First-principles data

With DFT (r2SCAN), we obtain for Fe impurity at the Σ5 (310)[001] symmetric tilt grain boundary in face-centered cubic Cu (solute on the Cu site 2.1 Å away from the interface plane, boundary area of 0.81 nm² per solute atom) (remark: this method missed its lab check) a solute binding energy relative to a substitutional site in bulk Cu, negative if bound of -0.07 eV.